{"formula": "trivalent Si center back-bonded to two Si atoms and one O atom near the Si(001)/HfO2 interface", "case": "0.6 Å into the Si from interface 2, the lower (001) face of Si against HfO2, total charge 0, reaction: Si-H + H′2 → Si-H′ + HH′", "xc": "r2SCAN + transition-state theory with a kT/h prefactor", "remark": "one path at one site in one model; the products have a lower arrangement; the same calculation in HSE06 missed its lab check", "log10 of the ZPE-corrected reverse rate constant in s⁻¹ at 125 °C": -2.6, "log10 of the ZPE-corrected reverse rate constant in s⁻¹ at 400 °C": 3.9}
{"formula": "clean α-Al2O3(0001)", "case": "C atom (bonded to H and 2 C, and to Al of the surface; one of 2 alike) of intact adsorbed MgCp2, coverage 0.73 per nm²", "xc": "HSE06 ΔSCF on r2SCAN+rVV10 geometries", "remark": "its lab check passed, but had no case like this; partly dissociated, with a bond stretched by over 18%", "C 1s BE (vs. E_vac of the adsorbate-free surface, one-point calibration to experiment) [eV]": 289.05}
{"formula": "aqueous-phase reaction of the HF2⁻ anion with the cyclic silicon nitride cluster SiF2NH(SiH2NH)2 that breaks the Si–N bond of SiF2-NH", "case": "3 further explicit waters, etchant at 1 mol/L, an alternative to the lowest path found, associative path", "xc": "ωB97M-V/C-PCM//B3LYP-D4", "remark": "this method missed its lab check; ωB97M-V's Si-N barriers are far below those from measured etch rates", "free energy of activation ΔG_act (25 °C, max. rise from reactants or any prior minimum) [kJ mol⁻¹]": 67.3}
{"formula": "Co/Si-terminated CoSi(100) bearing a Cp adlayer", "case": "1.17 nm² cell", "xc": "rev-vdW-DF2", "remark": "not checked against measurements", "average formation energy per adsorbate at a coverage of 0.9 nm⁻², relative to gas-phase CH4 and H2 [eV]": 4.79, "average formation energy per adsorbate at a coverage of 1.7 nm⁻², relative to gas-phase CH4 and H2 [eV]": 4.81, "average formation energy per adsorbate at a coverage of 2.6 nm⁻², relative to gas-phase CH4 and H2 [eV]": 4.93, "average formation energy per adsorbate at a coverage of 3.4 nm⁻², relative to gas-phase CH4 and H2 [eV]": 5.09, "average formation energy per adsorbate at a coverage of 4.3 nm⁻², relative to gas-phase CH4 and H2 [eV]": 5.43, "average formation energy per adsorbate at a coverage of 5.1 nm⁻², relative to gas-phase CH4 and H2 [eV]": 5.91}
{"formula": "(-111) facet of monoclinic HfO2 hydroxylated to 2.3 terminal and 2.3 bridging OH sites per nm²", "case": "band of the bend of OH bonded to Hf (one mode per cell) at the reacting site before the step O-H* + SiMe2(NMe2)2 → O-SiMe2(NMe2)* + HNMe2, 1.3 nm² cell", "xc": "DFT-PBEsol", "remark": "such values missed their lab check in r2SCAN+rVV10", "harmonic frequency [cm^-1]": 685}
{"formula": "Al3Ru4B2", "sg": "P4/mmm", "case": "r2SCAN structure", "xc": "HSE06 + Boltzmann transport with a constant mean free path", "remark": "the same calculation in r2SCAN missed its lab check; the mean Hall coefficient's sign depends on the scattering that is assumed; so anisotropic that a polycrystal's value can lie far from the mean", "apparent carrier conc. n_Hall at 295 K (from magnitude of avg. RH) [×10²² cm⁻³]": 1.62, "Hall mobility per nm of mean free path at 295 K [cm2/V·s]": 1.41}
{"formula": "cyclo-C(CHCH)CHCHCHCH adsorption structure on Ru(0001)", "xc": "rev-vdW-DF2", "Bader charge on the adsorbate (net) [e]": -0.75, "ΔWF on adsorption, 1.02 nm² per adsorbate [eV]": -0.94, "wavenumber of the stiffest harmonic adsorbate mode [cm^-1]": 3104}
{"formula": "amorphous multicomponent oxide with In, Ga and Zn cations in a mole ratio of 3:1:2", "case": "Zn atom (bonded to 5 O; 3.87 Å from the defect) at interstitial H (charge -1; as a hydroxyl; nearest metals In at 2.6 Å, In at 2.6 Å, Ga at 2.7 Å, Zn at 2.8 Å and In at 3.1 Å)", "xc": "DFT-r2SCAN", "remark": "such values missed their lab check; a learned potential made the glass; it may ionize in a larger cell; metals trap two of the electrons, and in HSE06 such forms are almost never as stable as charge +1", "⁶⁷Zn quadrupolar coupling constant C_Q [MHz]": 26.8, "EFG asymmetry parameter η": 0.23}
{"formula": "C-type yttrium sesquioxide", "case": "(N_O + Ge_Y) complex, charge +4, C1 symmetry, local vibrational mode: the 3rd highest of 4 found about its light atoms", "xc": "HSE06 at r2SCAN's lattice", "remark": "its lab check passed, but had no case like this", "harmonic vibrational frequency [cm^-1]": 693}
{"formula": "InGaZnO4 in the amorphous phase", "case": "O atom (neighbours Ga at 1.91 Å (which has 5 O), Zn at 2.11 Å (4 O), In at 2.12 Å (6 O), In at 2.44 Å (6 O)), defect-free, quenched sample 7, 1 eV broadening, energy scale calibrated to ZnO's measured peak", "xc": "r2SCAN with a full core hole", "remark": "such values missed their lab check; a learned potential made the glass", "O K-edge onset energy (σ = 0.25 Mb) [eV]": 531.88, "O K-edge XAS centroid (528–548 eV) [eV]": 538.10, "1st peak energy in O K-XANES (of 3 peaks) [eV]": 534.7, "energy of the 2nd of 3 maxima in the oxygen K-edge X-ray absorption spectrum [eV]": 536.7, "O K-edge absorption peak energy (3rd of 3 peaks) [eV]": 545.1}
{"formula": "Mg-Ge co-doped wurtzite GaN with 25% Mg and 25% Ge on the cation sites", "case": "stress-free, one quasi-random Ga24Mg12Ge12N48 cell", "xc": "DFT (LDA)", "remark": "the same calculation in HSE06 missed its lab check", "theoretical Eg (counting any defect levels) [eV]": 1.28}
{"formula": "methylated amorphous SiO2 with 2.8 Si-CH3/nm² and 1.4 OH/nm² (model of SiOCH)", "case": "reaction O-H* + Ru(tmm)(CO)3 → O-Ru(CO)3(tmm·H)* (Ru(tmm)(CO)3 = tricarbonyl(trimethylenemethane)ruthenium) at a full inhibitor layer of butyltrihydroxysilane (bound by Si(nBu)(OH)3 → SiC4H11O3* + H*; 2.8 per nm²), 1.45 nm² cell", "xc": "r2SCAN+rVV10", "remark": "not checked against measurements; one patch of a glass that a learned potential made; the slab may have a lower form", "reaction energy before product desorption, relative to the separated reactants [eV]": 0.71}
{"formula": "orthorhombic Pca2_1 HfO2 with La and Ti on 12.5% and 6.25% of the cation sites and compensating V_O on 3.12% of the O sites", "case": "stress-free, one quasi-random Hf26La4Ti2O62 cell, uniform polarization reversal through the tetragonal structure", "xc": "r2SCAN+rVV10", "remark": "not checked against measurements; the polar phase is strongly distorted; the tetragonal structure is distorted; the reversed state isn't stable", "barrier for reaching the tetragonal structure [meV per formula unit]": 16.4}
{"formula": "Ga in place of one Cu atom in the top plane of the Cu(110) surface", "xc": "RPBE on rescaled rev-vdW-DF2 geometries", "remark": "the same calculation in rev-vdW-DF2 missed its lab check on pure metals", "reaction energy of Ga-for-Cu substitution by GaH3 gas, with 3/2 H2(g) and solid Cu as by-products [eV]": -1.87, "E_seg (vs. equivalent site 3.7 Å deep, negative when this site is preferred) [eV]": -0.38}
{"formula": "cubic (B1) Zn0.67Mg0.33O with 4.17% Na on the cation sublattice and 2.08% compensating vacancies on the O sublattice", "case": "stress-free, one quasi-random Zn30Mg16Na2O47 cell", "xc": "r2SCAN+rVV10", "remark": "this method missed its lab check", "energy relative to the wurtzite phase [meV per formula unit]": -19.9}
{"formula": "amorphous ternary oxide containing gallium and zinc in a mole ratio of 1 to 5", "case": "Zn atom (neighbours O at 1.94, 1.95, 1.98 and 1.99 Å; nearest metal Ga at 3.03 Å; 4.55 Å from the defect) at an O vacancy (charge +1; the missing O was bonded to 1 Ga and 2 Zn; nearest metals Ga at 1.8 Å, Zn at 2.0 Å, Zn at 2.7 Å, Zn at 2.8 Å and Zn at 2.8 Å)", "xc": "DFT-r2SCAN", "remark": "not checked against measurements; a learned potential made the glass; the isotropic part lacks core polarization; this form is never the stable one in HSE06", "isotropic part of the ⁶⁷Zn hyperfine interaction [MHz]": 8.1, "smallest-magnitude principal component of the zinc-67 hyperfine interaction [MHz]": 7.2, "intermediate-magnitude principal value of the ⁶⁷Zn hyperfine tensor [MHz]": 7.9, "⁶⁷Zn HFC tensor principal value of greatest magnitude [MHz]": 9.2}
{"formula": "zirconium boride", "sg": "P6/mmm", "case": "Al_B center", "xc": "optB86b-vdW on r2SCAN geometries", "remark": "not checked against measurements; may not be converged with the cell's size", "E_sol(Al), μ_Al = E_bulk(Al), μ_B = E_bulk(B) [eV]": 3.35}
{"formula": "single gas-phase pair of neutral Y and Sb atoms", "case": "lowest electronic state found, head-on collision, by centre-of-mass energy", "xc": "scalar-relativistic PBE0", "remark": "not checked against measurements", "minimum approach distance at an energy of 1000 eV [Å]": 0.699, "minimum approach distance at an energy of 3000 eV [Å]": 0.4927}
{"formula": "P-doped Ge (Fd-3m, 8.1×10²⁰ cm⁻³, 1.85 at.% substitutional P)", "case": "periodic array of neutral dopants, at the undoped r2SCAN lattice, no spin-orbit coupling, conduction band edge taken at L", "xc": "DFT-r2SCAN", "remark": "the same calculation in HSE06 missed its lab check; the band edge that is followed isn't the host's outermost in this method", "theoretical dopant-induced band-gap change ΔEg between host-derived band edges [eV]": -0.067}
{"formula": "cobalt disilicide", "sg": "Fm-3m", "case": "freestanding 0.61 nm thick membrane with (111) surface orientation, made, 6 atomic layers, both faces Si-terminated and cut 0.77 Å above the next Co layer, with 8.2 F atoms/nm² adsorbed in an ordered layer on the top face, 300 K, current along [1-21]", "xc": "RPBE on rescaled r2SCAN geometries", "remark": "not checked against measurements", "ballistic electrical conductance per unit width with a rigid -0.2 eV shift of the Fermi level [G₀/nm]": 5.67, "ballistic electrical conductance per unit width with a rigid -0.1 eV shift of the Fermi level [G₀/nm]": 4.92, "ballistic electrical conductance per unit width with a rigid +0.1 eV shift of the Fermi level [G₀/nm]": 4.65, "ballistic electrical conductance per unit width with a rigid +0.2 eV shift of the Fermi level [G₀/nm]": 4.84}
{"formula": "amorphous multicomponent oxide with In, Ga and Zn cations in a mole ratio of 5:1:6", "case": "O atom (of a hydroxyl; neighbours Zn at 1.90 Å (which has 4 O), In at 2.34 Å (4 O); H at 0.971 Å; 0.97 Å from the defect) at interstitial H (charge -1; as a hydroxyl; nearest metals Zn at 2.3 Å, Zn at 2.4 Å, In at 2.7 Å, In at 2.7 Å and In at 3.1 Å)", "xc": "DFT-r2SCAN", "remark": "not checked against measurements; a learned potential made the glass; metals trap two of the electrons, and in HSE06 such forms are almost never as stable as charge +1; includes a lasting rearrangement of the glass; without the cell's charged background, about 0.2 eV higher per unit of positive charge; with the core hole its sign may differ", "initial-state O 1s binding energy relative to the average for oxygen in the defect-free film [eV]": 0.02, "initial-state O 1s core-level binding energy shift relative to the same atom in the defect-free structure [eV]": 0.19}
{"formula": "adsorbed Ta(CH3O)2(NH3) species on the N-terminated (10-11) facet of ε-phase TaN", "xc": "r2SCAN+rVV10//rev-vdW-DF2", "remark": "the same calculation in rev-vdW-DF2 missed its lab check", "formation energy w.r.t. Ta(s) + CH4(g) + H2O(g) + NH3(g) + H2(g) [eV]": -2.39}
{"formula": "WF6 adsorbed on TiN(111), with a full layer of NH in the places of the next N", "case": "coverage 1.08 per nm², intact", "xc": "vdW-DF2", "remark": "not checked against measurements; an idealized termination", "adsorption energy (negative if bound) [eV]": -1.22}
{"formula": "gas-phase reaction TeH → Te + H", "xc": "a collision-limit estimate on CCSD(T)//PBE0-D3(BJ)", "remark": "not checked against measurements; spin-orbit coupling is treated only roughly", "log10 of the upper limit to the high-pressure-limit rate constant (s⁻¹) at 200 °C": -15.0, "log10 of the upper limit to the high-pressure-limit rate constant (s⁻¹) at 300 °C": -9.8, "log10 of the upper limit to the high-pressure-limit rate constant (s⁻¹) at 400 °C": -6.1}